triclinic ordered In0.5Al0.25Ga0.25Se in P1, #1 was studied in PET-OMat-S (machine-learned potential), where its mean atomic volume equals 29.4 Å³ per atom.
Within r2SCAN+D3(BJ)-ATM, the As_O defect (4-fold site) in orthorhombic perovskite lanthanum yttrium oxide (substitution level 1/24) is found to have a net spin magnetisation per cell of 1 Bohr magnetons and a maximum local spin moment of 0.474 Bohr magnetons.
Within SevenNet-0 (machine-learned potential), tetragonal YSc2Pd3 in P4/mmm, #123 is found to have an E_form of -0.90 eV/atom.
tetragonal Y3Co2Zn in P4/mmm, #123 was studied in r2SCAN, where its DOS within ~0.2 eV of EF equals 0.591 states/eV per atom, its near-EF spin polarization equals 7.45 % and its maximum local spin moment equals 1.308 Bohr magnetons.